Crystal & Space group & System & lab value & Method & Remark & Result \\
\hline
Ga$_4$AlP$_3$As$_2$ & Cm & - & - & HSE06@PBE & - & theoretical smallest direct gap 2.310 eV \\
α-GeTe & - & - & highest zone-centre phonon 123 cm⁻¹ (rhombohedral, A1 mode, Raman) & PBE & without LO-TO splitting & highest zone-center phonon frequency 143 cm⁻¹ \\
Hg4SSeTe2 & P3m1 & - & - & Stillinger-Weber (force field) & - & lowest optical phonon at the zone centre (negative if imaginary) 15.32 cm⁻¹ \\
ordered Sn$_{0.5}$Ge$_{0.5}$Se$_2$ & P$\bar{3}$m1 & - & - & PBE+D3(BJ) & without LO-TO splitting & highest zone-center phonon frequency 271 cm⁻¹ \\
half-Heusler YPtBi & - & - & - & HSE03 & - & theoretical band gap 0.00 eV \\
NaBi$_3$ & Pm$\bar{3}$m & - & - & PBE & - & volume 30.6 Å³ per atom \\
α-Sn & Fd-3m & - & - & rev-vdW-DF2 & doubtful & density of states within about 0.2 eV of the Fermi level 0.087 states/eV per atom \\
InSc$_2$AlO$_6$ & R3 & under biaxial strain of +0.5% in the (0001) plane & - & LAK & doubtful: it includes the strain energy of another functional's geometry & energy relative to the unstrained cell -4.973 meV/atom \\
SnMoO$_5$ & Amm2 & at a pressure of 15 GPa & - & PBEsol & - & longest distance from Sn to its first shell of neighbours 2.070 Å; change in volume -7.354 % \\
Hf3S2Se3Te & P3m1 & +2.4% biaxial strain in the (0001) plane & - & r2SCAN+D3(BJ) & doubtful: the gap is so narrow that the bands may be crossed or inverted & theoretical smallest direct gap 0.555 eV \\
orthorhombic MoO$_3$ & - & - & - & PBEsol & doubtful: it includes the strain energy of another functional's geometry & energy relative to the P21/m structure -0.07 meV/atom \\
ordered MnSe$_{0.75}$Te$_{0.25}$ & Cm & in the Zn$_4$Se$_3$Te lattice & - & PBE & - & density of states within about 0.2 eV of the Fermi level 0.675 states/eV per atom; spin polarisation near the Fermi level -51.30 %; largest spin moment on one atom 4.152 μB \\
Tl$_2$Te$_5$ & I4/m & under biaxial strain of -1.6% in the (110) plane & - & PET-OMat-S+D3(BJ) (machine-learned potential) & - & energy relative to the unstrained cell 2.655 meV/atom; mean in-plane stress, positive in tension -0.805 GPa \\
TaNb2C3 & Immm & +1% biaxial strain in the (001) plane & - & PBE & - & density of states within about 0.2 eV of the Fermi level 0.349 states/eV per atom; energy relative to the unstrained cell 4.447 meV/atom; mean in-plane stress, positive in tension 6.295 GPa \\
SrTiO$_2$Se & Pmm2 & - & - & HSEsol & - & theoretical band gap 2.17 eV \\
InGaS2 & - & sheet & - & PBE & - & mean in-plane Young's modulus of the sheet 62.41 N/m \\
ScSnGeSbSe$_5$ & P3m1 & under biaxial strain of +1% in the (0001) plane & - & rVV10 & - & strain normal to the (0001) plane -0.839 % \\
TeSe & P1 & P1 ordering, 33% unlike pairs & Se0.5Te0.5 (alloy, P3121): optical gap 0.75 eV (approximate, nominal composition, optical absorption) & HSEsol & doubtful: the step to a band edge, which was taken from another method's bands, may not hold here & theoretical smallest direct gap 0.287 eV \\
MgFeTe2 & P3m1 & - & - & PBEsol & - & largest spin moment on one atom 3.162 μB \\
Y2GaAlN4 & P2/m & - & - & PBE & doubtful: it includes the strain energy of another functional's geometry & formation energy -0.98 eV per atom \\
AlB$_2$PAs$_2$ & P3m1 & - & - & HSE06 & - & theoretical band gap 1.42 eV \\
MoTiCN & Pm & - & - & r2SCAN & - & volume 10.1 Å³ per atom \\
TlSbO$_2$ & P4mm & - & - & PBE+D3(BJ) & - & hole mass (harmonic mean over directions) 0.787 m_e; shear modulus (Hill average) 25.26 GPa; Young's modulus (Hill average) 62.56 GPa; elastic constant C11 99.23 GPa; elastic constant C12 76.80 GPa \\
Cr$_3$MnSi$_4$ & R3 & under biaxial strain of +0.8% in the (0001) plane & - & LDA & - & density of states within about 0.2 eV of the Fermi level 1.095 states/eV per atom; spin polarisation near the Fermi level 4.80 %; energy relative to the unstrained cell 1.777 meV/atom; mean in-plane stress, positive in tension 3.510 GPa \\
HfNb2O6 & C222 & - & - & MACE-MPA-0 (machine-learned potential) & - & shear modulus (Hill average) 10.20 GPa; Young's modulus (Hill average) 28.65 GPa \\
Pb$_2$HfTaO$_6$ & P4/mmm & - & - & PBEsol & - & density 10.66 g/cm³; mean distance to the nearest neighbour 2.188 Å; lattice constant a 4.077 Å; lattice constant c 8.151 Å; mean distance from the Ta site to its 6 nearest neighbours 2.023 Å \\
GaAl$_2$PAs$_2$ & P3m1 & under biaxial strain of +2.25% in the (0001) plane, other dimensions fixed & - & GFN1-xTB (tight binding) & - & energy relative to the unstrained cell 10.49 meV/atom; mean in-plane stress, positive in tension 3.096 GPa \\
Ga$_3$As$_2$Sb & I$\bar{4}$m2 & - & - & PET-OMAD-S (machine-learned potential) & - & volume 24.6 Å³ per atom \\
ordered Sc$_2$Se$_{1.5}$Te$_{1.5}$ & C2 & - & - & PBEsol & doubtful & lattice constant a 11.43 Å \\
zinc-blende ZnS & F$\bar{4}$3m & under uniaxial strain of +0.5% in the [110] direction & unstrained ZnS (sphalerite, F-43m): band gap 3.6 eV & GW (G0W0 from PBE) & - & theoretical band gap 3.10 eV \\
NiVS4 & P-6m2 & - & - & PBEsol & - & net magnetic moment 0.05 μB per atom \\
Sc$_3$InAl$_2$N$_6$ & Cm & under biaxial strain of -1.5% in the (001) plane & - & PBEsol & - & mean electron effective mass 0.47 electron masses \\